Calculated properties

[HSE06] wurtzite InN (P63mc), +3% uniaxial strain along [1-100]: computed direct gap Eg,dir = 0.590 eV [observed: unstrained InN (P63mc): band gap = 0.7 eV (approximate)]
[DD-r2SCANH] ordered Sc0.5Al0.5N (R-3m, no. 166), under an applied pressure of 12 GPa: computed direct gap Eg,dir = 3.915 eV
[DD-RSH-CAM] silicon tetrabromide (SiBr4) (I-42m, no. 121): computed direct gap Eg,dir = 7.873 eV
[r²SCAN] Cs2AuBr (Fm-3m, no. 225): computed direct gap Eg,dir = 3.554 eV